Simulation summary

We ran r2SCAN on HSE06 geometries on the S_O defect in monoclinic ZrO₂ in P2₁/c, No. 14 (charge -1, spin 1/2, on the O site with 3 Zr at a mean 2.09 Å, about C1 symmetry, nucleus: O with 4 Zr at 2.14 to 2.23 Å, 2.17 Å from the atom with the most spin) and found that its ¹⁷O quadrupolar coupling constant C_Q is -0.86 MHz and its Voronoi spin population of the atom is 0.031 electrons. We ran r2SCAN on HSE06 geometries on the C_O–Y_Al pair in alpha-Al₂O₃ in R-3c, No. 167 (charge +3, spin 1/2, about C1 symmetry, nucleus: O with 4 Al at 1.84 to 1.96 Å, 2.52 Å from the atom with the most spin) (remark: the sign means little, as η is near 1) and found that its ¹⁷O quadrupolar coupling constant C_Q is 2.03 MHz. When the Lu_Hf–Ta_Hf pair in m-HfO₂ (charge -1, spin 1/2, about C1 symmetry, nucleus: O with 1 Ta at 2.03 Å and 2 Hf at 2.07 to 2.12 Å, 2.03 Å from the atom with the most spin) is calculated with r2SCAN on HSE06 geometries, the ¹⁷O quadrupolar coupling constant C_Q is -1.49 MHz and the Voronoi spin population of the atom is 0.034 electrons. We ran PBEsol on HSE06 geometries on the Sn_Si–Liᵢ pair in α-quartz SiO₂ in P3₂21, No. 154 (charge 0, spin 1/2, about C1 symmetry, nucleus: O with 1 Si at 1.60 Å, 1 Li at 1.83 Å and 1 Sn at 2.11 Å, 2.11 Å from the atom with the most spin) (remark: the sign means little, as η is near 1) and found that its ¹⁷O quadrupolar coupling constant C_Q is 3.11 MHz.